First-principles data

| Formula | Symmetry | Case | Theory | Remark | C<sub>Q</sub>(⁶⁹Ga) [MHz] | Atomic spin population (Voronoi partitioning) [electrons] |
|---|---|---|---|---|---|---|
| alpha-gallium nitride | - | B-vacancy pair (B<sub>Ga</sub>–Vac<sub>Ga</sub>), charge -1, spin 1, about C1 symmetry, nucleus: Ga with 4 N at 1.93 to 2.00 Å, 2.0 Å from the atom with the most spin | DD-PBE0 on HSE06 geometries | - | 15.8 | -0.004 |
| beta-gallium(III) oxide | C2/m | C-vacancy pair (C<sub>O</sub>–Vac<sub>O</sub>), charge +1, spin 1/2, on the O site with 3 Ga at a mean 1.91 Å and the O site with 4 Ga at a mean 2.01 Å, about Cs symmetry, nucleus: Ga with 4 O at 1.84 to 1.88 Å, 3.17 Å from the atom with the most spin | r2SCAN on HSE06 geometries | this charge is never the stable one | 19.7 | 0.002 |